Calculated properties

Compound & Symmetry & System & Method & Result \\
\hline
Sr₂AlNbO₆ & Fm3̄m, cubic & +3.6% [111] uniaxial strain, lateral dimensions fixed & HSE06+BSE & binding energy of the lowest direct exciton 0.731 eV; refractive index at 589 nm with excitons 2.191 \\
Cu3Ga3Se4Te2 & Cm & - & r2SCAN+D3(BJ) & density 5.477 g/cm³; mean distance to the nearest neighbour 2.394 Å; lattice constant a 16.04 Å; lattice constant b 3.951 Å; lattice constant c 10.24 Å; β of the conventional cell 114.9 ° \\
Lu₆PdIn₂ & P6̄2m, hexagonal & - & r2SCAN & volume 26.0 Å³/atom \\
Pb3SnSe4 & C2/m & at 1 GPa & HSE06 & volume 28.3 Å³/atom \\